tetragonal MgBeZn2S4 (space group I-42m)
functional: PET-OMat-S (machine-learned potential)
volume: 19.2 Å³ per atom

delta-gallium(II) selenide, [1-100] axis strained by +2.4%, remaining dimensions unchanged
functional: HSE06+D3
mean distance to the nearest neighbour: 2.459 Å
shortest distance from Se to its first shell of neighbours: 2.467 Å
longest distance from Se to its first shell of neighbours: 2.484 Å

monoclinic C14H18Cu2Cl4N2 (space group C2/m)
functional: HSE06+D3
mean distance from the Cu site to its first shell of neighbours: 2.083 Å

triclinic C13H12N2O2 (space group P-1)
functional: HSE06+D3
theoretical band gap: 3.59 eV

WGe2 (space group I4/mmm)
functional: WC
density of states within about 0.2 eV of the Fermi level: 0.293 states/eV per atom
mean Fermi velocity: 4.633 10⁵ m/s

IrRhPt4Al8 (space group P2/m)
functional: optPBE-vdW
volume: 15.6 Å³ per atom

trigonal Bi4As2S3 (space group P-3m1)
functional: r2SCAN+D3(BJ)
lattice constant a: 4.104 Å
lattice constant c: 16.23 Å
density: 7.591 g/cm³
mean distance to the nearest neighbour: 2.818 Å

trigonal In5GaP6 (space group P3m1)
functional: GFN1-xTB (tight binding)
volume: 25.8 Å³ per atom

rhombohedral Y6IrSe12 (space group R-3)
functional: MACE-MPA-0 (machine-learned potential)
volume: 26.5 Å³ per atom

AgCuAl2S4 (space group I-42m), +0.5% biaxial strain in the (001) plane
functional: HSE
theoretical band gap: 2.60 eV

rhombohedral titanium diselenide (TiSe2) (space group R-3m)
functional: r2SCAN+rVV10
density of states within about 0.2 eV of the Fermi level: 0.220 states/eV per atom

rhombohedral Li2CaAg2Sb2 (space group R-3m)
functional: r²SCAN
density of states within about 0.2 eV of the Fermi level: 0.114 states/eV per atom

monoclinic C4H7I2NS2 (space group Cc)
functional: GGA-PBEsol
lowest optical phonon at the zone centre (negative if imaginary): 20.42 cm⁻¹
mean electronic relative permittivity: 3.874
long-wavelength refractive index (mean over directions): 1.968

tetragonal CaIr2In2 (space group I4/mmm), +1% strain applied along the [001] axis
functional: GGA-PBEsol
density of states within about 0.2 eV of the Fermi level: 0.449 states/eV per atom
energy relative to the unstrained cell: 0.607 meV/atom
uniaxial stress, positive in tension: 0.849 GPa

rhombohedral CuBi2PtO6 (space group R3)
functional: WC
density of states within about 0.2 eV of the Fermi level: 0.492 states/eV per atom
spin polarisation near the Fermi level: -54.04 %
largest spin moment on one atom: 0.412 μB

BaSb2Nb2O9 (space group I4/mmm)
functional: DD-RSH-CAM
theoretical smallest direct gap: 3.834 eV
median energy of the optical transitions: 7.927 eV